Computed values

An O atom (neighbours Ga at 1.87 Å (which has 4 O), Ga at 1.91 Å (4 O), Ga at 1.93 Å (4 O); 1.81 Å from the defect) at an O vacancy (charge +2; the missing O was bonded to 2 Ga and 2 Zn; nearest metals Ga at 2.2 Å, Ga at 2.4 Å, Zn at 2.5 Å, Zn at 2.7 Å and Ga at 3.0 Å) in amorphous Ga-Zn mixed oxide with a molar Ga-to-Zn ratio of 5:1 was studied in LAK with a full core hole on r2SCAN geometries (remark: such values missed their lab check; a learned potential made the glass; includes a lasting rearrangement of the glass), where its O K-edge absorption onset shift relative to the same atom without the defect equals 0.32 eV and its shift in the center of gravity of the O K-edge absorption relative to the same atom without the defect equals -0.64 eV.